Compound	Symmetry	System	Theory	Remark	Surface energy [J/m2]
Mo5C2	C2/c	(11-1) surface	r2SCAN meta-GGA	-	2.90
In5As3S3	Pmm2	(010) slab	r2SCAN+rVV10	-	0.67
Pb2La5As	Pbam	(221) slab	r2SCAN+rVV10	perhaps lowered by a distortion	0.94
NiGdSi2	Cmcm	(131) slab	r2SCAN meta-GGA	-	1.44